Computed values

| Crystal | Space group | Theory | Calculated band gap [eV] |
|---|---|---|---|
| NaMgBN2 | I-4m2 | evGW@r2SCAN | 4.39 |